| Crystal | Symmetry | System | Method | Remark | Result | measured |
|---|---|---|---|---|---|---|
| HfNi6Ge6 | P6/mmm | biaxially strained by -1.5% in the (0001) plane | MACE-MPA-0 (machine-learned potential) | - | strain energy 5.816 meV atom⁻¹; direction-averaged in-plane stress σip (positive for tension) -4.669 GPa | - |
| CaVMnP2 | I-4m2 | - | PBEsol+DMFT | - | highest long-lived on-site d-electron moment in the paramagnetic (PM) phase 1.680 μ_B; maximum instantaneous local moment of a d shell 2.465 μ_B; quasi-particle mass in units of the bare band mass 2.745 | - |
| FrCsAu6Se4 | C2/m | +2.4% biaxial (010) strain at constant perpendicular cell length | HSE | - | computed bandgap 3.08 eV | - |
| CAtN | R3m | - | r2SCAN+D3(BJ)+SOC | - | cell volume per atom 27.1 Å³ per atom | - |
| LiO2Cl | P4_2/ncm | - | SevenNet-l3i5+D3(BJ) (machine-learned potential) | - | formation energy per atom -0.84 eV per atom | - |
| Hf3S | P6_322 | - | r²SCAN | - | cell volume per atom 20.7 Å³ per atom | - |
| TiSiO4 | I4_1/a | - | G0W0+BSE | - | lowest direct exciton binding energy 0.629 eV; lowest bright exciton energy 3.595 eV; n_BSE(589 nm) 2.393 | - |
| HfZr2CrC4 | P1 | P1 order | HSE03 | - | computed bandgap 0.00 eV | - |
| Cd2Zr3O8 | C2/m | - | r²SCAN | - | ρ 5.614 g cm⁻³; mean nearest-neighbor separation 2.103 Å; lattice constant a 10.67 Å; cell length b 6.456 Å; length of lattice vector c 5.540 Å; ∠(a, c) of the conventional cell 103.8 degrees | - |
| CdV2Se4 | C2/m | - | HSE | - | computed bandgap 0.00 eV | - |
| MnPd | P4/mmm | - | WC | not the ground state; doubtful: the average over energy may be far from the value at the Fermi level itself, and can even change the other way | near-Fermi-level density of states (DOS, window half-width ≈ 0.2 eV) 0.426 states/eV per atom | - |
| Ni4ZnGaN2 | P-6m2 | - | r2SCAN+rVV10 | - | cell volume per atom 10.4 Å³ per atom | - |
| Fe5CoSi2 | P-4m2 | - | r²SCAN | doubtful | cell volume per atom 11.0 Å³ per atom | - |
| Cd3MgS2Te2 | R3m | - | HSE | - | computed bandgap 1.00 eV | - |
| 4H-Si | P6_3/mmc | - | PET-OMat-S (machine-learned potential) | - | elastic stiffness constant C44 58.02 GPa; polycrystalline Poisson's ratio ν (Hill average) 0.213; Vickers hardness (empirical model) 9.678 GPa; polycrystalline longitudinal elastic wave velocity vl 8.770 km/s; polycrystalline transverse sound velocity 5.298 km/s; Debye temperature from elastic constants 637.9 K | Si (Fd-3m): longitudinal speed of sound 8.99 km/s (single crystal), Debye temperature 640 K; Si (cubic, Fd-3m): Poisson's ratio 0.28; Si (diamond, Fd-3m): Knoop hardness 1150 kgf/mm², or 11.28 GPa (300 K), transverse speed of sound 5.845 km/s (298 K) |
| CoNi2In | I-4m2 | - | SevenNet-l3i5 (machine-learned potential) | doubtful: it relaxed to a cell whose proportions differ from the given one's by over 8% | lowest zone-center optical phonon frequency (negative if imaginary) 116.5 cm⁻¹ | - |